DFT results

[r²SCAN] C13H11Br2N2Sb (Cm), +1.6% equibiaxial strain in (001), other strain components zero: theoretical band gap Eg = 2.3 eV